Computed values

Calculations on Nb₅W₃ in Im3̄m with r2SCAN yield a volume per atom of 17.1 Å^3/atom.